{"compound": "GeSiC(110) surface", "space_group": "I4_1md", "system": "7.1 Å film", "method": "DFT-PBEsol", "surface energy σ [J/m²]": 1.27}
{"compound": "silver iron zirconium fluoride (AgFeZr2F11)", "space_group": "C2/m", "system": "substitutional Y on the Zr site, 1 in 4", "method": "PBEsol+DMFT", "largest persistent d-electron local moment in the paramagnet [μ_B]": 3.888, "maximum equal-time d-shell moment [μ_B]": 3.902}